Calculated properties

## bare amorphous InGaZnO4, Cl atom (bonded to B, and to Zn of the surface) of intact adsorbed BCl3, coverage 0.86 per nm²
PBEsol ΔSCF on r²SCAN+rVV10 geometries results
remark: its lab check passed, but had no case like this; one small patch, and a learned potential made the glass; partly dissociated, with a bond stretched by over 18%; at best metastable, as a reacted form is lower
binding energy E_b of the chlorine 2p3/2 level with respect to the vacuum level of the surface without adsorbates (calibrated to one measured line): 205.05 eV

## polar orthorhombic (Pca21) Hf0.5Zr0.5O2 with La on 12.5% of the cation sites, Si on 6.25% of the cation sites and compensating vacancies on 3.12% of the O sites, stress-free, one quasi-random Hf13Zr13La4Si2O62 cell, single domain, axis 1 the long one and 3 along the polarization as counted from fluorite
r²SCAN+rVV10 results
remark: not checked against measurements
stiffness tensor element c11: 293 GPa
stiffness tensor element c22: 294 GPa
stiffness tensor element c33: 316 GPa
stiffness tensor element c23: 106 GPa
stiffness tensor element c13: 110 GPa
stiffness tensor element c12: 118 GPa

## BBr3···SiH3 pre-reaction complex for gas-phase abstraction leading to BBr2 + SiH3Br, doublet
r²SCAN-D4//ωB97X-D3(BJ) results
remark: not checked against measurements
H_rel (298 K, separated reactants as zero): -54.2 kJ mol⁻¹

## zinc-blende GeSi, Ga dopant on a Ge site (Ga_Ge), ordered model, charge -1, no free-carrier scattering
HSE06 (partly with r²SCAN force constants) + T-matrix and Boltzmann transport results
remark: the same calculation in r2SCAN missed its lab check on dopants that give free carriers; the real, disordered material conducts heat much less well
critical defect concentration for a 10% drop in κ_L at 300 K: 8.2e+19 cm^-3

## Si2N2O (Cmc21), C on N's site next to a vacancy of N, charge -1, spin 1/2, about C1 symmetry
HSE06 hybrid DFT results
net unpaired spin on all carbon atoms combined: 0.00 electrons
net unpaired spin on all nitrogen atoms combined: 0.20 electrons
net unpaired spin on all oxygen atoms combined: 0.07 electrons
net unpaired spin on all silicon atoms combined: 0.74 electrons

## Cu (Fm-3m), in uniaxial strain normal to (110), lateral lattice held
r2SCAN meta-GGA results
E_strain at tensile strain ε = 1.2%: 1.4 meV per atom
E_strain at tensile strain ε = 3%: 7.7 meV per atom
E_strain at tensile strain ε = 6%: 27.5 meV per atom
E_strain at tensile strain ε = 9%: 56.1 meV per atom
E_strain at tensile strain ε = 12%: 90.5 meV per atom

## Si(100)-(2×1) surface with every surface dimer terminated by one Cl per atom, etch step (*Ge)SiCl3 → *GeCl + SiCl2(g) (SiCl2 leaving; once the site has reacted with 2 Cl2; Ge in place of two of the site's Si neighbours), 1.18 nm² cell
rev-vdW-DF2//r²SCAN+rVV10 results
remark: r2SCAN+rVV10 missed its lab check on desorption; includes the strain of a crowded layer
energy change of reaction through to fully separated products: 0.94 eV
energy change on desorption of the gaseous product: 0.17 eV

## S substituting for Sc at the Σ11 (113)[1-10] symmetric tilt grain boundary in L12 Al3Sc, substituting for Sc 0.8 Å from the boundary plane, one solute atom per 1.11 nm²
r2SCAN meta-GGA results
remark: not checked against measurements; the solute relaxes over 1 Å off that site
segregation energy from substitutional solution in the Al3Sc bulk (negative when the solute is bound): -1.66 eV

## gas-phase reaction Ir(allyl)(cod) + NH3 → Ir(NH2)(cod) + propene, cod: 1,5-cyclooctadiene
ωB97M-V//PBE0-D3(BJ) results
remark: not checked against measurements; the saddle lies below the separated products; the barrier from the reactants' complex may be much higher
single-step enthalpy barrier at 298 K from separated reactants: 63.2 kJ mol⁻¹
Gibbs free energy of activation at 298 K and 1 bar (one step, relative to separated reactants): 110 kJ mol⁻¹
Gibbs free energy of activation at 500 K and 1 bar (one step, relative to separated reactants): 143 kJ mol⁻¹
Gibbs free energy of activation at 700 K and 1 bar (one step, relative to separated reactants): 175 kJ mol⁻¹

## monoclinic (P21/c) Hf0.5Zr0.5O2 with Gd on 3.12% of the cation sites, Ga on 3.12% of the cation sites and compensating vacancies on 1.56% of the O sites, stress-free, one quasi-random Hf15Zr15GdGaO63 cell
r²SCAN+rVV10 results
effective coordination number of Ga: 4.6
mean Ga bond length: 1.965 Å
effective coordination number of O: 3.4
mean O bond length: 2.130 Å

## CH3CH(CH)NC(CH3)NCH(CH2)CH3 on Co(0001)
RPBE//rev-vdW-DF2 results
remark: the same calculation in rev-vdW-DF2 missed its lab check
E_form (ref. CH4(g), NH3(g), H2(g)): 10.85 eV

## reaction Ir(EtCp)(chd)* → Ir(cyclo[C(CHCH3)CHCHCHCH])(chd)* + H* on Ir(111) precovered with 7.4 O per nm², 1.61 nm² cell, chd: 1,3-cyclohexadiene
optB88-vdW//rev-vdW-DF2 results
remark: the same calculation in rev-vdW-DF2 missed its lab check on clean surfaces' barriers; the barrier may be too high, as the path starts above the reactants' lowest state; it binds differently on the clean surface
transition-state energy relative to that on the clean surface, both referenced to the gas phase: 0.40 eV

## CuCl adsorbate on the Al termination of θ-CuAl2(001) with an existing adlayer of 4.1 CH3 per nm², 1.46 nm² cell
rev-vdW-DF2 results
remark: the surface itself rearranges; an adsorbed state may be short-lived; it may split as it lands
d_min(Cu_ads-Cu_surf): 2.39 Å
shortest Cu–Al bond length between adsorbate and surface: 2.40 Å
shortest Cl–Al bond length between adsorbate and surface: 2.37 Å
intramolecular Cu–Cl bond length of the adsorbed species: 2.27 Å

## initially bare, fully dehydroxylated (siloxane-bridged) α-quartz SiO2(0001) after loss of 2.8 O/nm² and uptake of 2 Cl per O lost, reaction O(surface) + 2 HCl(g) → 2 Cl(surface) + H2O(g), 1.44 nm² cell
HSE06//r²SCAN+rVV10 results
remark: not checked against measurements; a rebuilt layer, which a real surface needn't reach
mean energy change of the reaction on going from zero to this coverage: 0.38 eV
mean energy of reaction for raising the coverage from 1.4 per nm² to this value: 0.39 eV

## Si2Cl6 adsorbed on Si-terminated ZrSi2(021) (axes c < a < b)
detailed balance with unit sticking on r²SCAN+rVV10//rev-vdW-DF2 results
remark: the same calculation in rev-vdW-DF2 missed its lab check on binding energies
base-10 logarithm of the desorption rate constant in s⁻¹ at 200 °C: 11.9
base-10 logarithm of the desorption rate constant in s⁻¹ at 300 °C: 12.7
base-10 logarithm of the desorption rate constant in s⁻¹ at 400 °C: 13.3

## monoclinic (P21/c) Hf0.5Zr0.5O2 with In on 6.25% of the cation sites and Ta on 6.25% of the cation sites, stress-free, one quasi-random Hf14Zr14In2Ta2O64 cell
r²SCAN+rVV10 results
remark: not checked against measurements
VRH bulk modulus: 176 GPa
shear modulus (Voigt–Reuss–Hill average): 95 GPa